At the AM05 level, triclinic SnZnLi<sub>2</sub>S<sub>3</sub>Se (No. 1) shows a mean electron mass of 0.34 electron masses.
At the HISS level, tetragonal Zn<sub>2</sub>HgCdTe<sub>4</sub> (No. 82) shows a theoretical smallest direct gap of 1.681 eV.
According to r2SCAN0, AsP5 (Cm) has a theoretical smallest direct gap of 1.500 eV.
According to PBEsol, cubic PdCaF<sub>6</sub> (No. 225) (+3% biaxial strain in the (111) plane) has a static permittivity of 5.0.
According to HSE06, tetragonal AlGa<sub>2</sub>BN<sub>4</sub> (No. 111) has a theoretical band gap of 4.28 eV.
At the GFN1-xTB (tight binding) level, B4PAs2Sb (Pmm2) (+1% biaxial strain in the (100) plane) shows a theoretical smallest direct gap of 1.088 eV.
According to r2SCAN, CsRbH4N2 (Pm) (+3% biaxial strain in the (001) plane, other dimensions held) has a mean electronic relative permittivity of 2.590 and a long-wavelength refractive index (mean over directions) of 1.609.
According to OFR2, tetragonal In<sub>2</sub>ZnLaCd (No. 119) has a theoretical band gap of 0.00 eV.
At the r2SCAN level, orthorhombic Nb<sub>5</sub>Hf (No. 65) (at 7.5 GPa) shows a lattice constant a of 4.699 Å, a lattice constant b of 13.82 Å, a lattice constant c of 3.300 Å, a density of 9.964 g/cm³, a mean distance to the nearest neighbour of 2.787 Å and a mean distance from the Hf site to its 8 nearest neighbours of 2.903 Å.
At the r2SCAN level, Pt8Co2ZnHg (I4/mmm) shows an energy of formation of -0.15 eV per atom.
At the LDA level, cubic Mg<sub>4</sub>TeSe<sub>3</sub> (No. 221) (-2% biaxial strain in the (111) plane) shows a theoretical smallest direct gap of 1.023 eV.
In experiments on GeS2 (phase not stated), the band gap is 3.4 eV. According to r2SCAN0, tetragonal GeS2 (I-42d) has a theoretical band gap of 4.45 eV.
At the PBEsol level, rhombohedral Hf<sub>2</sub>MgC (No. 160) shows an energy of formation of -0.50 eV per atom.
At the r2SCAN+SOC level, monoclinic Ga<sub>3</sub>Mg<sub>6</sub>Si<sub>2</sub>Ge (No. 5) (-1.6% biaxial strain in the (001) plane) shows a density of states within about 0.4 eV of the Fermi level of 0.177 states/eV per atom, an energy relative to the unstrained cell of 4.706 meV/atom and a mean in-plane stress, positive in tension of -2.453 GPa.
At the PBEsol level, monoclinic WNbTa<sub>4</sub> (No. 12) (-1.6% biaxial strain in the (010) plane) shows a density of states within about 0.2 eV of the Fermi level of 1.103 states/eV per atom, an energy relative to the unstrained cell of 8.394 meV/atom and a mean in-plane stress, positive in tension of -4.960 GPa.
At the HSE06 level, monoclinic CuMgF<sub>4</sub> (No. 14) shows a volume of 11.3 Å³ per atom.
According to r2SCAN+D3(BJ)-ATM, tetragonal Ag<sub>2</sub>PS<sub>4</sub> (No. 121) has a volume of 22.9 Å³ per atom.
According to Stillinger-Weber (force field), Cd2Hg2SeS2Te (Pm) (-1% uniaxial strain along [010]) has a lowest optical phonon at the zone centre (negative if imaginary) of 51.15 cm⁻¹.
At the r2SCAN+D3(BJ)-ATM level, BaYAgS2Se (Cmcm) shows a mean electron mass of 0.78 electron masses.
According to PBEsol, tetragonal VMo<sub>2</sub>HfC<sub>4</sub> (No. 123) has a lowest optical phonon at the zone centre (negative if imaginary) of 108.3 cm⁻¹.
At the SOGGA level, cubic PtCo<sub>3</sub>Si<sub>8</sub> (No. 221) shows a bulk modulus of 194 GPa.
According to HSE12s, monoclinic MoNa<sub>2</sub>O<sub>2</sub>S<sub>2</sub> (No. 15) has a theoretical smallest direct gap of 3.040 eV, a shear modulus (Hill average) of 10.02 GPa, a Young's modulus (Hill average) of 25.93 GPa, a Poisson's ratio (Hill average) of 0.294, a longitudinal speed of sound in a polycrystal of 3.619 km/s and a transverse speed of sound in a polycrystal of 1.956 km/s.
At the r2SCAN level, cubic AlYF<sub>6</sub> (No. 225) (+3% biaxial strain in the (001) plane) shows an energy relative to the unstrained cell of 21.79 meV/atom and a mean in-plane stress, positive in tension of 6.880 GPa.
According to r2SCAN+SOC, monoclinic WMn<sub>2</sub> (No. 12) has a net moment of 0.89 μB per atom.